Computed values

| Formula | Symmetry | System | Functional | Remark | Result |
|---|---|---|---|---|---|
| ThTl2Au2Te4 | C2/m | Cd substituting for Tl, 1 in 8 | HSE06 | doubtful | calculated widest gap in the density of states around E_F 0.305 eV; calculated energy separation between the highest filled and lowest empty states 0.000 eV |
| monoclinic Ba2BiSb3O8 | Cm, No. 8 | - | rev-vdW-DF2 | - | electron effective mass 2.08 m₀ |
| orthorhombic Y6Ru5Ag | Immm, No. 71 | (001)-oriented surface, t_film = 21.5 Å | r2SCAN+D3(BJ)+SOC | - | electron work function 3.60 eV |
| ilmenite-type ZnSnO3 | R-3 | Re substituting for Zn, 1 in 8 | r²SCAN | doubtful | ΔE_sub 3.59 eV |
| tetragonal Pd2Au2Al | I4/mmm, No. 139 | (001)-oriented surface, t_film = 9.0 Å | HSE06 | - | calculated band gap E_g 0.00 eV |
| gamma-CsPbI3 | Pnma | - | r²SCAN | - | hole effective mass (harmonic mean over directions) 1.000 m₀ |
| rhombohedral La8AsSe4S3 | R-3m, No. 166 | strontium substituting for lanthanum (SrLa) (next to 3 S and 3 Se), 1 out of 16 | r²SCAN | - | a-axis lattice constant 8.533 Å; cell parameter along the c axis 21.05 Å; avg. dopant–NN distance (6 neighbors) 3.037 Å; per-atom volume change ΔV/V_0 0.385 % |
| MgNi4P2 | P42/mnm | Cd substituting for Mg, 1 in 4 | r²SCAN | - | ΔE_sub 1.68 eV |